Calculated properties

Calculations on the etch step (*O)SiF3 + HF(g) → *OH + SiF4(g) (HF breaking the last Si-O back bond; once the site has reacted with 1 HF) on amorphous SiO₂ with an OH coverage of 4.1 nm⁻² (initial Si site coordination: 3 F at 1.56/1.57/1.57 Å + 1 O at 1.59 Å, A_cell = 1.45 nm²) with r2SCAN+rVV10 (remark: one patch of a glass that a learned potential made; one site of one small amorphous model; the saddle covers only part of the step; the surface is metastable, as it has a lower form) yield a silicon-fluorine distance in the transition-state geometry, for the bond that forms of 1.90 Å, an oxygen-hydrogen distance in the transition-state geometry, for the bond that forms of 1.18 Å, a F-H separation at the saddle point (bond broken in the reaction) of 1.19 Å, a Si-O separation at the saddle point (bond broken in the reaction) of 1.74 Å and an ω_imag at the TS, lower bound on its absolute value of 747 cm^-1. Calculations on the etch step *AlCl2 + *Cl → AlCl3(g) (the Al is an adatom, and takes Cl from the terrace) on Al(111) with 0.9 Cl/nm² on the terrace (surface unit cell of 1.10 nm²) with rev-vdW-DF2//r2SCAN+rVV10 (remark: not checked against measurements) yield an activation energy barrier of 0.07 eV, a reverse barrier from the adsorbed products of 0.33 eV and a largest cumulative energy rise from any state to a later one on the reaction and desorption pathway of 1.22 eV. With HSE, we obtain for the Hᵢ-P_Si associate in Si₂N₂O in Cmc2₁ (charge -1, spin 1/2, about C1 symmetry, nucleus: N with 2 Si at 1.64 to 1.65 Å, 2.76 Å from the atom with the most spin) (remark: this charge is never the stable one) a p contribution to the site's PAW-sphere spin magnetisation of 0.037 electrons. Calculations on one Au adatom on free-standing monolayer 1H-MoS₂ with a 21.8° pentagon/heptagon tilt grain boundary (S-S bonded) (as adsorbed, periodic sheet model with 120 atoms) with r2SCAN+rVV10 (remark: the cell has a second, opposite boundary; the spin state depends on the k-mesh) yield an absolute HOMO level on the vacuum scale, atom side of -5.26 eV and a lowest unoccupied level relative to vacuum on the atom side of -5.20 eV. With RPBE//rev-vdW-DF2, we obtain for adsorbed CH₃NHCH₂CH on Ni/Si-terminated NiSi(111) (remark: the same calculation in rev-vdW-DF2 missed its lab check) a formation energy relative to CH₄(g), NH₃(g) and H₂(g) of 2.89 eV. With transition-state theory on ωB97M-V//r2SCAN+rVV10, we obtain for the reaction Mo(NtBu)2(NMe2)* + H2 → MoH(NtBu)2* + HNMe2 on amorphous Al2O3 with 7.2 OH per nm², carrying the product of O-H* + Mo(NtBu)2(NMe2)2 → O-Mo(NtBu)2(NMe2)* + HNMe2 (2.22 nm² cell, gas at 10 Pa) (remark: not checked against measurements; one patch of a glass that a learned potential made; the precursor's own reaction is doubtful; the slab has a lower form) an activation energy for reaction out of the adsorbed state from the Arrhenius equation at 250 °C of 1.52 eV, a log10 of the forward rate constant from the adsorbed state (s⁻¹) at 250 °C of -4.2, a log k_b (base 10, backward reaction, s⁻¹) at 250 °C of 0.4, an E_a for desorption of the gaseous product (Arrhenius, 250 °C) of 1.15 eV, a log10 of the desorption rate constant of the gaseous product in s⁻¹ at 250 °C of 7.2 and a log10 of the reaction probability at 250 °C of -17.2. With r²SCAN, we obtain for Hᵢ in β-Si₃N₄ (most stable configuration on the diffusion path) (remark: not checked against measurements) a relaxation volume for q = -1, E_F at the VBM of 4.4 Å3 and a ΔV_rel (q = -1, E_F = E_C) of 2.1 Å3. With HSE06 (partly with r2SCAN force constants) + T-matrix and Boltzmann transport, we obtain for Pd_Si in 4H-SiC (4H, Si(h) site, charge state -1, 3 unpaired electrons, free-carrier scattering neglected, defect concentration 1×10²⁰ cm⁻³, directionally averaged) (remark: the same calculation in r2SCAN missed its lab check on dopants that give free carriers; the defect's scattering is probably a little low; leaves out scattering by the defect's spin or reorientation; from a small supercell, whose images affect the defect strongly) a loss of lattice thermal conductivity (LTC) at 300 K of 64 % and an extra thermal resistivity at T = 300 K of 3.8 m K/kW. Calculations on an isolated slab with 8 metal-atom layers built from bulk P42/nmc ZrO₂ in the (112) orientation (atomic oxygen chemisorbed as peroxide, 1 per side in each 37 Å² surface cell, axes of the 3.6 × 3.6 × 5.2 Å cell) with one-shot HSE06 on r2SCAN+rVV10 orbitals and geometries (remark: not checked against measurements; the k-mesh can miss a band edge) yield a χ (bulk CBM, two-surface average) of 2.38 eV. Calculations on the transition state for O penetration into the Rh(100) surface (weakest-bound atom of a 10.4 atoms/nm² O adlayer (6 per supercell), between its preferred adsorption site and its preferred subsurface site in the top 2.15 Å, others still adsorbed) with rev-vdW-DF2 (remark: the layer reconstructs the surface, and other reconstructions may be lower) yield a maximum displacement of a substrate atom due to all O atoms in the supercell of 1.56 Å and a total strain energy of the substrate in the simulation cell, arising from all its O atoms of 2.39 eV. With PBE0-D3(BJ), we obtain for gaseous Al(CH3)2I a magnitude of the electric dipole moment, μ of 2.19 D, a HOMO level of -7.33 eV, a theoretical HOMO-LUMO gap (E_LUMO − E_HOMO) of 6.35 eV, a zero-point vibrational energy of 188.6 kJ/mol and a S°(298 K) of 368 J/(mol K). With r2SCAN+rVV10, we obtain for the reaction Al-O + H2O → Al-OH + H-O of one molecule with one Al-O bond in MgAl₂O₄ glass (one representative bond, d(Al–O) = 1.78 Å, forming ∠Al–O–Al = 112° and 117°, attacked Al bound to 4 O, leaving O to 3 Al) (remark: a learned potential made the glass; other bonds change too) a change in zero-point energy on forming the prereaction complex from the gas-phase molecule and the empty glass of 0.12 eV. With r²SCAN, we obtain for Mg-doped antipolar orthorhombic Pbca HfO₂ with 3.12% Mg on the cation sites and 1.56% charge-compensating O vacancies on the O sites (-3% biaxial strain relative to the polar phase's (001) plane, lowest-energy orientation for this phase, one Hf₃₁MgO₆₃ SQS cell) (remark: not checked against measurements) a smallest of the three pseudocubic lattice parameters of 4.877 Å, a second-longest pseudocubic lattice parameter of 5.082 Å and a longest pseudocubic lattice constant of 5.271 Å. With harmonic transition-state theory on RPBE//rev-vdW-DF2, we obtain for splitting of chemisorbed SiH₂F into adsorbed SiHF and a hydrogen adatom on Si-terminated NiSi₂(111) a log10 of the forward rate constant in s⁻¹ at 200 °C of 4.8, a log10 of the forward rate constant in s⁻¹ at 300 °C of 6.1, a log10 of the forward rate constant in s⁻¹ at 400 °C of 7.0 and a log10 k_b (s⁻¹ per site, unit coverages) at 300 °C of 6.9. Calculations on polar Pca2₁ Hf₀.₅Zr₀.₅O₂ containing Mg on 3.12% of cation sites together with compensating O-site vacancies on 1.56% of O sites (uniform switching through the tetragonal structure, (001) film, ε_biax = -3%, one quasirandom Zr₁₆Hf₁₅MgO₆₃ cell) with HSE06 on r2SCAN+rVV10 geometries (remark: not checked against measurements) yield a polarization switching barrier of 48.4 meV per formula unit. Calculations on a Si dangling bond (backed by two Si and one O) with added H near the interface of La-doped HfO2/SiO2 on Si(001) (0.4 Å deep in Si, interface 4, bottom Si(001)/SiO₂ interface) with r²SCAN (remark: one site in one model; a lower structure may be missing; the same calculation in HSE06 missed its lab check) yield a binding energy of H relative to a free H atom (positive if bound), charge state 0 before and after binding of 3.66 eV, an energy gained on binding a free hydrogen atom when the Fermi level lies at the valence band maximum of silicon of 3.66 eV, a binding energy relative to an isolated H atom with the Fermi level at Si midgap (positive = bound) of 3.66 eV and an energy required to remove H as a free atom with E_F at the bottom of the Si conduction band of 3.66 eV. With r2SCAN+rVV10, we obtain for a 5-atom Sn cluster on graphene (lowest flat-lying form) a minimum Sn–Sn distance within the cluster of 2.83 Å, a shortest bond length to surface C of 3.45 Å, a Q_Bader of the cluster of 0.09 e, a total Hirshfeld spin moment of the cluster of 1.9 μB and an E_adh, frozen free-cluster reference (positive = bound) of 0.76 eV. With r2SCAN-D4//ωB97X-D3(BJ), we obtain for MoCl⁺ formation from gas-phase MoCl₂ (e⁻ + MoCl₂ → MoCl⁺ + Cl + 2e⁻) (remark: not checked against measurements) a thermodynamic threshold (T = 0 K) of 12.27 eV. Calculations on the etch step (*Ge)(*Si)SiCl2 + Cl2(g) → (*Si)SiCl3 + *GeCl (Cl2 breaking the Si-Ge back bond; once the site has reacted with 1 Cl2; Ge in place of one of the site's Si neighbours) on Si(100)-(2×1), with one Cl on each dimer atom (1.18 nm² cell) with RPBE//r2SCAN+rVV10 (remark: r2SCAN+rVV10 missed its lab check on barriers; a lower path may exist; includes the strain of a crowded layer) yield a reaction barrier with respect to the adsorbed reactant of 0.96 eV, a transition state energy with respect to the separated reactants of 1.28 eV, an activation energy of the reverse reaction of 2.40 eV and a largest cumulative energy rise between any state and a later one on the reaction pathway of 1.28 eV. Calculations on the reaction SiH2CH3* → SiH* + CH4(g) (elimination from an adsorbed fragment; the group's CH3 leaves with one of its own H atoms) at two bonded surface atoms (Ge-SiH2CH3 and Ge-H) on Si(110) surface with its remaining dangling bonds terminated by H (surface cell area 1.25 nm²) with ωB97M-V//r2SCAN+rVV10 with a CCSD(T) cluster correction (remark: not checked against measurements) yield an activation barrier from the start of the path of 2.93 eV and a reverse barrier from the adsorbed products of 1.08 eV. Calculations on the gas-phase dissociative electron attachment e⁻ + [AlMe2Cl]2 → AlMe2Cl⁻ + AlMe2Cl with r2SCAN-D4//ωB97X-D3(BJ) (remark: not checked against measurements) yield a thermodynamic threshold (T = 0 K) of 0.88 eV. With LAK on r2SCAN geometries, we obtain for Si:Sb (Fd-3m, [Sb] = 7.7×10²⁰ cm⁻³, 1.56% of Si sites) (neutral dopants on a regular lattice, r2SCAN cell of the dopant-free crystal, SOC off) (remark: not checked against measurements) an E_F − E_C (rigid-band approximation, undoped host at the same electron concentration) of 0.233 eV and a rigid-band DOS at E_F of the host at the same n-type carrier concentration of 6.1e+21 per eV per cm³. Calculations on tetragonal P42/nmc Hf₀.₅Zr₀.₅O₂ with La and P substituting 6.25% and 6.25% of the cations, respectively (zero stress, one Hf₁₄Zr₁₄La₂P₂O₆₄ special quasirandom structure (SQS)) with r2SCAN+rVV10 (remark: not checked against measurements; the tetragonal cell is distorted, and is tetragonal only on average; the cell is held, and may deform if free) yield a mean electronic dielectric constant of 4.74. Calculations on Sr-site-substituted SrTiO₃ in the perovskite structure (1 Ba per 4 f.u.) ((110) film at -2% biaxial strain, space group Pmm2, pseudocubic axes a ≤ b) with LDA (remark: the same calculation in PBEsol on the r2SCAN+rVV10 structure missed its lab check; for one orientation of the dopants) yield an aa component of the electronic dielectric tensor of 6.38, a high-frequency dielectric constant along b of 6.38 and a high-frequency dielectric constant along c of 6.44.